1. α-AlF3, (11-20) surface, reaction Al* + 3 F* + 2 HCOOH(g) → Al vacancy + AlF(HCOO)2(g) + 2 HF(g) at a top Al atom (originally bonded to 5 F), 1.39 nm² surface cell: ωB97M-V//r2SCAN+rVV10 (remark: r2SCAN+rVV10 missed its lab check on which materials etch) overall reaction energy per atom removed 3.84 eV
2. fluorinated monoclinic HfO2(-111), with 18.3 F per nm², reaction Hf* + 4 F* + 4 C2H6(g) → Hf vacancy + Hf(C2H5)4(g) + 4 HF(g) at a top Hf atom (originally bonded to 6 F; already out on the surface, 6.3 Å from its lattice site), in a rebuilt form of the surface, 1.31 nm² cell: HSE06-D3(BJ)//r2SCAN+rVV10 (remark: r2SCAN+rVV10 missed its lab check on which materials etch; the surface has many rebuilt forms, and lower ones may exist; the surface is metastable, as it has a lower form) overall reaction energy per atom removed 12.14 eV